Q: What does DFT (PBE) give for Mn2W3C in R32, no. 155?
A: The lattice parameter a is 9.582 Å and the cell length c is 11.72 Å.

Q: What does DFT (PBEsol) give for B1 PbSe ((111) biaxial strain, ε = +1%) (remark: doubtful: the gap is so narrow that the bands may be crossed or inverted)?
A: The calculated Eg (direct) is 0.198 eV.
As measured, unstrained PbSe (rocksalt, Fm-3m) has a smallest direct gap of 0.29 eV (300 K).